Simulation summary

With r2SCAN+rVV10, we obtain for one Fe atom on suspended single-layer 1H-WSe2 with one O substituting for Se on the upper side (transition state for permeation through the layer) a shortest Fe-Se distance of 2.48 Å and a deformation energy of the sheet of 3.43 eV.